Computed values

Calculations on ZrVSiGe (Pmm2) with LDA yield a formation energy of -0.46 eV per atom.